Computed values

amorphous In-Zn oxide (In:Zn = 1:2)
functional: HISS
remark: a learned potential made the glass; larger cells give narrower gaps
computed gap with band-tail states included: 2.94 eV